Computed values

* FeMo₂ (Fmmm), under uniaxial strain of +1% in the [001] direction: DFT-PBE cell parameter a 3.137 Å, b 4.265 Å, lattice constant c 12.99 Å, density ρ 9.467 g/cc, avg. NN distance r_NN 2.619 Å, smallest first-neighbour distance of iron 2.619 Å